First-principles data

| formula | space group | system | functional | remark | formation energy [eV] |
|---|---|---|---|---|---|
| monoclinic Al2 As1 Ga1 Sb2 | Cm | neutral Sb vacancy, vs. pure elements, 30 atoms/cell | PBE+D3 | doubtful: it includes the strain energy of another functional's geometry | 3.17 |
| MgSiO3 | R3c | neutral Mg vacancy, 40-atom cell, from the pure elements | PBE+D3(BJ) | - | 8.51 |
| trigonal S4 Ti1 V1 | P-3m1 | neutral vanadium vacancy, 24-atom supercell at -2.4% equibiaxial strain parallel to (0001), pure elements as reservoirs | LDA | doubtful: it includes the strain energy of another functional's geometry | 5.02 |
| RhAl2 | P4/mmm | neutral N interstitial, 24-atom cell, Al-rich | r²SCAN | doubtful | -1.31 |
| beta-Ta2N | - | neutral Ta self-interstitial, N-rich limit, 27-atom supercell | rSCAN | doubtful: it includes the strain energy of another functional's geometry | 11.13 |
| tetragonal Co3 S4 | I41/amd | neutral Co vacancy (4-fold site), Co-rich limit, 28-atom supercell | PET-OMat-S (machine-learned potential) | - | 1.34 |
| CuPt-ordered InAlP2 | R3m | neutral P vacancy (next to 1 Al and 3 In), 28-atom cell, from the pure elements | PBE | - | 2.45 |
| CdHg2SeTe2 | P3m1 | neutral Cd vacancy, 24-atom cell, from the pure elements | r²SCAN | - | 2.64 |
| monoclinic Al1 In3 N6 Sc2 | Pm | neutral N vacancy (next to 1 Al, 3 In and 2 Sc), vs. pure elements, 24 atoms/cell | SevenNet-l3i5 (machine-learned potential) | - | 1.87 |
| In3Ga5N8 | P3m1 | neutral Ga vacancy (site 1 of 5), 48-atom cell, from the pure elements | r²SCAN | - | 6.89 |
| trigonal ordered Ge0.25Si0.75 | P3m1 | neutral Si antisite on the Ge site (site 3 of 3), Si-rich limit, 48-atom supercell | PBEsol | - | 0.08 |
| cubic Al1 N4 Y3 | P-43m | neutral interstitial F atom, vs. pure elements, 32 atoms/cell | r²SCAN | - | -4.59 |
| orthorhombic ordered Sc0.25In0.375Al0.375N | Cmm2 | neutral In antisite on the Al site (site 1 of 2), vs. pure elements, 32 atoms/cell | PBE | - | 2.81 |
| cubic Cu4 Pt1 Y1 | F-43m | neutral Y vacancy, vs. pure elements, 24 atoms/cell | PET-OMat-S (machine-learned potential) | - | 3.78 |
| zinc-blende CdTe | F-43m | neutral Cd vacancy, 32-atom cell, Cd-rich | PBE | - | 2.42 |
| rhombohedral Ni1 Pt1 Sn2 Zr2 | R3m | neutral Sn vacancy (10-fold site), vs. pure elements, 24 atoms/cell | PBE | doubtful: it includes the strain energy of another functional's geometry | 4.55 |
| orthorhombic PdSe2 | - | neutral Se antisite on the Pd site, Se-rich limit, 24-atom supercell | r2SCAN+rVV10 | doubtful: it includes the strain energy of another functional's geometry | 1.07 |
| rhombohedral ordered MgSn0.5Ge0.5O3 | R3 | neutral Mg vacancy (site 1 of 2), vs. pure elements, 40 atoms/cell | MACE-MPA-0 (machine-learned potential) | - | 7.49 |
| tetragonal Ca1 F6 Rb2 Zn1 | P4/mmm | neutral Rb vacancy, vs. pure elements, 30 atoms/cell | PBEsol | - | 5.88 |
| monoclinic Al2 Ga1 | C2/c | neutral Al vacancy (site 2 of 2), Ga-rich limit, 36-atom supercell | LDA | doubtful: it includes the strain energy of another functional's geometry | 0.41 |
| trigonal ordered GaSe0.875S0.125 | P3m1 | neutral Se vacancy (site 2 of 7), vs. pure elements, 48 atoms/cell | PBE+D4 | doubtful: it includes the strain energy of another functional's geometry | 2.85 |
| IrO2 | P42/mnm | neutral H interstitial, 24-atom cell, O-rich | MACE-MPA-0 (machine-learned potential) | - | -0.22 |
| trigonal F6 Hf1 Li2 | P-31m | neutral Hf antisite on the Li site, vs. pure elements, 27 atoms/cell | PBE | - | 5.51 |
| Mg4GeSiO8 | P3m1 | neutral Mg vacancy (site 2 of 2), 28-atom cell, from the pure elements | r2SCAN+D3(BJ) | doubtful: it includes the strain energy of another functional's geometry | 11.35 |